At the r2SCAN level, a neutral O monovacancy (v_O) (next to 1 Al and 2 V) in AlVO4 (aluminium orthovanadate) (P2/c) (24 atoms per supercell) shows a total magnetization of the cell of 2 Bohr magnetons and a maximum atom-resolved spin moment of 0.746 Bohr magnetons. According to v2-sregTM, Mg2Au2Ag (P4/mbm) has an electronic DOS in a window of about ±0.4 eV centered on the Fermi energy of 0.306 states/eV per atom. According to r²SCAN+SOC, the Zr2AuGe2(100) surface (P4/mbm) (6.8 Å thick film) has an electronic DOS in a window of about ±0.2 eV centered on the Fermi energy of 0.734 states/eV per atom. At the r2SCAN level, ScCu2Al3 (P6/mmm) shows an electronic DOS in a window of about ±0.4 eV centered on the Fermi energy of 0.288 states/eV per atom. According to r²SCAN+D4, the (010) surface of LuBiO4 (C2/c) (16.4 Å film) has an electron affinity (EA) of 6.3 eV. At the MS-PBEl level, the BaNiGe(100) surface (Pnma) (11.7 Å thick film) (remark: doubtful: it includes the strain energy of another functional's geometry) shows a surface energy per unit area of 0.7 J/m2. According to r2SCAN, Ru substituting for Sn in stannite Cu2HgSnSe4 (I-42m) (1 in 5) has an energy of substitution of 1.4 eV. At the HSE06 level, a neutral Sc antisite on the Ag site (Sc_Ag) in Sc2AgSi2 (P4/mbm) (30 atoms per supercell, pure elements as reference) (remark: doubtful: it includes the strain energy of another functional's geometry) shows a formation enthalpy of -0.4 eV. At the r2SCAN level, Fe on the Sn site (Fe_Sn) in NaCl-type stannous selenide (sublattice concentration 1/16) shows a total magnetization of the cell of 4 Bohr magnetons and a maximum atom-resolved spin moment of 3.373 Bohr magnetons. At the PET-OMat-S (machine-learned potential) level, a neutral Al vacancy (site 1 of 6) in Al3PAsSb (P1) (48-atom cell, from the pure elements) shows a formation enthalpy of 3.5 eV. According to HSEsol, a neutral Pd vacancy (next to 4 Ni and 8 Pd) in Pd6NiAg (P4/mmm) (32-atom cell) has an electronic DOS in a window of about ±0.4 eV centered on the Fermi energy of 0.463 states/eV per atom, a DOS spin polarization near EF of -49.42 %, a total magnetization of the cell of 12.15 Bohr magnetons and a maximum atom-resolved spin moment of 1.448 Bohr magnetons. At the HSE06 level, La3Rh2In3 (P-1) shows an electronic DOS in a window of about ±0.4 eV centered on the Fermi energy of 0.427 states/eV per atom. According to PBEsol, SrCaPt2Al6 (Amm2) has an average volume per atom of 20 A^3/atom. At the r2SCAN level, the (10-10) surface of IrAl6Si2 (P-62m) (5.8 Å film) shows a surface energy per unit area of 0.9 J/m2. According to r²SCAN+D3(BJ), the GaAl4AsSb4(11-20) surface (R3m) (6.4 Å thick film) has a calculated Eg^dir of 0.448 eV. At the r2SCAN level, NiCuAl (Cmcm) shows a ΔHf of -0.4 eV/atom. According to WC, the Mg2TaN3(010) surface (C2/m) (13.9 Å thick film) (remark: doubtful: it includes the strain energy of another functional's geometry) has a surface energy per unit area of 3.2 J/m2. According to MS1, a (001)-oriented slab of NbGaF6 (~13 Å thick, indexed on the ordered crystal's axes, outermost F replaced by Br) has an electron affinity (EA) of 4.3 eV. According to LDA, a neutral Sb monovacancy (V_Sb) (site 4 of 4) in In5Al2Sb7 (P1) (28 atoms per supercell) has a calculated energy gap between occupied and unoccupied states of 0.000 eV. According to LDA, a neutral Zr vacancy in CuZrBr6 (C2) (32-atom cell) (remark: doubtful: the moment doesn't fit the electron count, so bands are partly filled on this k-mesh) has a total magnetization of the cell of 1.845 Bohr magnetons and a maximum atom-resolved spin moment of 0.323 Bohr magnetons. According to OFR2, the MoRu3Al2(110) surface (P4/mmm) (8.4 Å thick film) (remark: doubtful: it includes the strain energy of another functional's geometry) has a surface energy per unit area of 2.6 J/m2. At the HSE06 level, Bi on the S site (Bi_S) in MgCdSSe (Pmc21) (sublattice concentration 1/8) (remark: doubtful) shows a calculated width of the largest electronic gap close to EF of 0.978 eV. According to LDA, the Ge3SSeTe(010) surface (Cm) (7.9 Å thick film) has an electron affinity (EA) of 4.3 eV. According to PBEsol, Ta on the Ga site (Ta_Ga) in Ga2Te5 (digallium pentatelluride) (I4/m) (sublattice concentration 1/8) (remark: doubtful: the moment doesn't fit the electron count, so bands are partly filled on this k-mesh) has a total magnetization of the cell of 1.835 Bohr magnetons and a maximum atom-resolved spin moment of 0.844 Bohr magnetons.